Q: What does r2SCAN+SOC give for a (11-20)-oriented TiNbMo2N4 surface (P-6m2) (5.7 Å slab)?
A: The surface energy is 2.53 J/m2.

Task: estimate the r²SCAN result for a (0 0 1)-oriented Ti2GeO6 surface (P42/mnm) (8.8 Å slab).
Answer: surface energy 1.92 J/m2